According to BEEF-vdW, the (110) surface of CuGeP2 (space group I-42d) (7.5 Å film) has a density of states within about 0.2 eV of the Fermi level of 0.358 states/eV per atom. According to DFT-PBEsol, a neutral rhodium-on-aluminum antisite (RhAl) (site 5 of 6) in trigonal Al6Ir3Rh (space group P3m1, No. 156) (30-atom host supercell, chemical potentials taken from the elemental phases) has a formation energy of 2.17 eV. According to r2SCAN+SOC, the (111) surface of Zr2Ir6B (space group Fm-3m) (4.6 Å film) (remark: doubtful: it includes the strain energy of another functional's geometry) has a surface energy of 2.48 J/m². According to optB88-vdW, LaMo11Ir4 (space group P1) (far pair) (remark: doubtful: the cells may differ in a second way, such as a distortion that only some of them made, so their differences needn't come from the stated change) has a density of states within about 0.4 eV of the Fermi level of 1.019 states/eV per atom. According to DFT-PBEsol, cadmium substituting for indium (CdIn) in tetragonal AuBa2InO4 (space group P4/mmm, No. 123) (substitution level 1/4) (remark: doubtful: the moment doesn't fit the electron count, so bands are partly filled on this k-mesh) has a net spin moment of the cell of 0.778 μB and a largest spin moment on one atom of 0.055 μB. According to HISS, a sheet of PtS2Cl2 (space group C2/m) (1 layer) has an electron affinity of 6.04 eV. According to optB88-vdW, monoclinic ordered Hg0.2Zn0.8Se0.2S0.6Te0.2 (space group Pm, No. 6) (remark: doubtful: it includes the strain energy of another functional's geometry) has a formation energy of -0.71 eV per atom. At the PET-OMat-S (machine-learned potential) level, AsP3 (space group P-1) (remark: doubtful: it includes the strain energy of another functional's geometry) shows a formation energy of 0.04 eV per atom. At the DFT (r2SCAN) level, monoclinic Cs2SeSnTe3Zn (space group Cm, No. 8) shows a transverse speed of sound in a polycrystal of 1.411 km/s and an elastic Debye temperature of 139.3 K. At the hybrid DFT (HSE06) level, Ag substituting for Sr in SrSnO3 (space group R-3c) (25% Ag) shows a net spin moment of the cell of 1 μB. According to DFT (r2SCAN), a neutral gallium-on-copper antisite (GaCu) in monoclinic Cu4Ga8Y (space group C2/m, No. 12) (26-site supercell) has a mean outward shift of the defect site's first shell of neighbours of 0.066 Å and a largest shift of a host atom of 0.116 Å. At the r2SCAN+SOC level, tetragonal ErRu2Si2 (space group I4/mmm, No. 139) shows a magnetic moment of 0.58 μB per atom.